Computed values

| compound | case | functional | remark | result |
|---|---|---|---|---|
| OSG network (SiCOH) of composition Si27C18O45H54 with 1.5 silicon atoms per CH3 group | reaction Si-O + HBr → Si-Br + H-O of one molecule with one Si-O bond, representative scissile bond of 1.62 Å, attacked Si center bearing 3 O and 1 C, departing O 2-fold coordinated by Si with a bond angle of 150° | PBE0-D3(BJ) on r2SCAN+rVV10 geometries | not checked against measurements; the glass is a bond-switching model | energy of the pre-reaction complex relative to the gas-phase molecule and the bare glass -0.26 eV |
| Rh on Ta's site in amorphous TaC | mean over sites | RPBE on r2SCAN geometries | not checked against measurements; a learned potential made the glass; some hops don't start from their lowest state; some hops differ from the host atom's; sites were chosen for an easy hop of the host's atom | solute–vacancy binding energy for an adjacent Ta vacancy (positive = attraction) -0.25 eV; difference in vacancy-mediated diffusion activation energy from Ta self-diffusion, taken as barrier difference less vacancy binding energy -0.50 eV |
| gas-phase reaction Zn(OtBu)2 + H2S → Zn(OtBu)(SH) + tBuOH | - | PBE0-D3(BJ) | not checked against measurements; the reactants first form a complex; the barrier from the reactants' complex may be much higher | enthalpy of activation at 298 K (one step, relative to separated reactants) -28.5 kJ mol⁻¹; entropic term ΔS‡ of the one-step barrier at 298 K and 1 bar, measured from separated reactants -159 J/(mol K) |
| dissociative attachment process e + MnI(CO)4 → I⁻ + Mn(CO)4 in the gas phase | - | ωB97M-V//ωB97X-D3(BJ) | not checked against measurements; a ground state's spin is unsure | reaction threshold energy from thermochemistry at 0 K -0.06 eV |
| substitutional chlorine impurity (Cl_O) in low-density (5.24 g cm⁻³) amorphous InGaZnO4 | mean across sites, EF at CBM, reservoirs ½Cl2 and ½O2 | HSE06 (relaxed in HSE06) | a learned potential made the glass; not checked against measurements; some of its traps are shallow in r2SCAN, and may ionise in a larger cell | formation energy at charge -1 2.45 eV |
| 3C-Ag | substitutional iron atom (FeAg) | PBEsol | this method missed its lab check | diagonal component of the isotropic elastic dipole tensor, P11 = P22 = P33 (positive for lattice expansion) -2.8 eV |
| bilayer of WSSe (Se-W-S from the bottom) on MoSSe (S-Mo-Se from the bottom) with its upper layer shifted 5/6 of the cell's long diagonal from AbA AbA stacking | sites lettered from the bottom, anions in capitals, strained to a common lattice, AbA BcB is at 1/3 | r2SCAN+rVV10 | not checked against measurements | total energy referenced to the AbA BcB-stacked structure 38.64 meV per unit cell; distance from the top atomic plane of the lower layer to the bottom atomic plane of the upper layer 3.641 Å; ΔV (top vacuum − bottom vacuum) 51.3 mV |
| W at the [1-10] Σ11 (113) symmetric tilt grain boundary in bcc Mo | solute on the Mo site 2.4 Å away from the interface plane, boundary area of 0.99 nm² per solute atom | r2SCAN | this method missed its lab check | segregation energy ΔE_seg from a bulk Mo substitutional site (negative if bound) 0.03 eV |
| a-SiO2 with a surface OH coverage of 4.1 per nm² | diethyl disulfide adsorbed, 1.45 nm² slab cell, gas phase at 10 Pa | transition-state theory on r2SCAN+rVV10 | not checked against measurements; one patch of a glass that a learned potential made; the slab has a lower form | lg θeq for molecular adsorption at 250 °C, with no reactions considered -3.7 |
| Cl substituting for Co at the coincidence interface of Si-terminated CoSi2(111) with Ru(0001) | one solute atom per 0.86 nm², matched at 7:13 surface cells, rotated by 5.2°, Ru strained by 2% and 2% | PBEsol | the same calculation in r2SCAN missed its lab check; an idealized interface, with no sites tried inside the Ru; the conductor would break within itself first | Rice-Wang embrittlement energy per solute atom, signed negative for embrittlers and positive for cohesion enhancers, solute ending up on the CoSi2 fracture surface -2.67 eV |
| 4H-SiC | copper substituting for silicon (CuSi), 4H polytype, charge -2, spin 1/2, on the hexagonal site of Si, about Cs symmetry, nucleus: Si with 4 C at 1.82 to 1.90 Å, 3.08 Å from the atom with the most spin, mean of 4 alike | r2SCAN on HSE06 geometries | the isotropic part lacks core polarization | Si-29 contact hyperfine constant 11.9 MHz; A_dip(²⁹Si) (A∥ = A_iso + 2A_dip) -0.35 MHz |
| gas-phase reaction RuCp2 + Si(NH2)4 → Ru(NH2)Cp + Si(NH2)3(cyclo[CHCHCHCHCH]) | second reactant: a molecular model of an amino group; surface modeled: silicon nitride | ωB97M-V//ωB97X-D3(BJ) | not checked against measurements; another of the model's groups binds in the highest saddle, which may lie too low | relative enthalpy ΔH of the singlet TS in step 1 of 2 at 298 K (separated reactants as zero) 241.3 kJ mol⁻¹ |
| Si(100)-(2×1), with one Cl on each dimer atom | etch step Cl(g) → Cl (on its neighbour Si), with the surface's Ge-Si (the named bond) parted (the first reaction of Cl• near the Ge-Si dimer bond of (*Si)2(*SiCl)GeCl; Ge in place of the reacting Si atom), 1.18 nm² cell | r2SCAN+rVV10 | without the halogen atom's spin-orbit coupling | ZPVE correction to the adsorption energy before reaction 0.01 eV |
| the gas-phase dissociative electron attachment e⁻ + InH2(tBu) → InH(tBu)⁻ + H | - | r2SCAN-D4//ωB97X-D3(BJ) | not checked against measurements | reaction threshold energy from thermochemistry at 0 K 1.47 eV |
| amorphous In2O3 | O atom (neighbours In at 2.16 Å (which has 5 O), In at 2.20 Å (5 O), In at 2.22 Å (5 O), In at 2.28 Å (6 O); 2.6 Å from the defect) at an O vacancy (charge +2; the missing O was bonded to 3 In; nearest metals In at 2.2 Å, In at 2.6 Å, In at 2.7 Å, In at 3.4 Å and In at 3.7 Å) | r2SCAN | not checked against measurements; a learned potential made the glass; includes a lasting rearrangement of the glass; without the cell's charged background, about 0.2 eV higher per unit of positive charge; with the core hole its sign may differ | initial-state O 1s core-level binding energy shift relative to the O average in the defect-free film 0.97 eV; change in the atom's initial-state O 1s binding energy on introducing the defect 0.66 eV |
| an isolated pair of neutral Zr and Lu atoms | lowest electronic state found, head-on collision, by centre-of-mass energy | scalar-relativistic CCSD(T) | not checked against measurements | internuclear separation at closest approach for E = 10 eV 1.673 Å; internuclear separation at closest approach for E = 30 eV 1.441 Å |